DFT results

NaTl$_{2}$MoF$_{6}$ (Fm$\bar{3}$m, #225) | r2SCAN+U | effective mass of electrons: 0.47 m_0
C$_{6}$H$_{17}$BClN (P2$_{1}$, #4) | r2SCAN+rVV10 | effective mass of electrons: 1.10 m_0
TeSe$_{2}$ (P2, #3) | r2SCAN+rVV10 | effective mass of electrons: 0.20 m_0
C10H12ClNO3 (P21) | r2SCAN+rVV10 | effective mass of electrons: 4.70 m_0
CrP3O9 (C2/c) | r2SCAN+U | effective mass of electrons: 37.00 m_0
Rb$_{2}$PoCl$_{4}$ (I4/mmm, #139) | r2SCAN+rVV10 | effective mass of electrons: 0.92 m_0
Tc$_{3}$Se$_{4}$Cl (P$\bar{1}$, #2) | r2SCAN+rVV10 | effective mass of electrons: 1.30 m_0
Sb$_{3}$O$_{4}$F (Cc, #9) | r²SCAN | effective mass of electrons: 1.50 m_0